Bi₂F₈Hg in C2/m by PBEsol (remark: without LO-TO splitting) → highest zone-center phonon frequency 483 cm⁻¹
PbPt₅ in Cmmm by LDA → density of states within about 0.2 eV of the Fermi level 0.944 states/eV per atom
SiMoO5 in C2/c by r2SCAN+D3(BJ) → mean electron effective mass 1.10 electron masses
BiSb₃Sc₄Te₄ in I4mm by r2SCAN → density 6.263 g/cm³, mean distance to the nearest neighbour 2.955 Å, lattice constant a 5.798 Å, lattice constant c 19.95 Å, mean distance from the Te site to its 5 nearest neighbours 2.914 Å